Computed values

Calculations on the RhPdAgIn(110) surface (space group #216) (4.5 Å film) with GGA-PBEsol yield a density of states within about 0.2 eV of the Fermi level of 0.651 states/eV per atom.
With SevenNet-0 (machine-learned potential), we obtain for the ScIrAl2(001) surface (space group #63) (3.5 Å film) a surface energy of 1.6 J/m2.
With MACE-MPA-0 (machine-learned potential), we obtain for Na substituting for Sn in Sr2SnO4 (space group P42/ncm) (1 in 4) a substitution energy of 6.0 eV.
With GGA-PBEsol, we obtain for NiPd3Ti4 (space group Cm) (remark: doubtful: the cell and its end members may not have kept one structure) an energy of mixing from NiTi and PdTi in the P21/m structure of 23.77 meV/atom.
With r²SCAN, we obtain for ordered In0.5Al1.5O3 (space group #8) (remark: doubtful) a hole mass (harmonic mean over directions) of 2.184 m_e.
With r²SCAN, we obtain for Hf3Rh2PdAl3 (space group P31m) a lattice constant a of 7.134 Å and a lattice constant c of 3.466 Å.
Calculations on Se substituting for Te in Hf2Te3 (space group R-3) (1 in 18) with r²SCAN yield a lattice constant a of 6.982 Å, a lattice constant c of 19.76 Å, a mean distance from the doped site to its 4 nearest neighbours of 2.730 Å and a change in volume per atom of -0.997 %.
Calculations on the (010) surface of Sc3As2 (space group Pnma) (3.9 Å film) with GGA-PBEsol yield a work function of 3.3 eV.